* cubic perovskite CaSnO3 (Pm-3m): PBE electron effective mass 0.23 m0
* BAl3P2As2 (P3m1): LDA electron effective mass 0.16 m0